Within DFT (r2SCAN), In in solid solution in TaC in Fm-3m (Δμ_i ≤ 0 and vacancy E_f ≥ 0 as the only bounds on the rich limits, no limits from other compounds) (remark: this method missed its lab check) is found to have an equilibrium activation energy of diffusion by C vacancies, from its most stable site (Ta-rich) of 6.74 eV and an equilibrium activation energy of diffusion by C vacancies, from its most stable site (C-rich) of 8.63 eV.